* Mg2Cd3S4Te (R3m), (11-20) surface, 4.2 Å film: DFT-HSE06 surface energy 0.31 J/m²
* (112̄0)-oriented CdGaSbSe surface (R3m, no. 160), d_slab = 6.5 Å: DFT-HSE06 conduction band minimum below the vacuum level 4.00 eV